Calculated properties

Compound, Case, Functional, Remark, IAO-derived net atomic charge q(C) in the ground state [e]
4H-SiC/SiO2 heterostructure formed on the polar faces (model no. 4), "C atom (bonded to 4 Si at 1.88 to 1.90 Å; 2.6 Å from the defect's centre; 1.4 Å into the 4H-SiC from the interface at the Si face (0001) of 4H-SiC) at a C dangling bond (backed by three Si, a C adatom on the hollow site) (charge +1; 0.3 Å into the amorphous SiO2 from the interface at the Si face (0001) of 4H-SiC) in a stack", HSE06, one small model of the interface, -1.05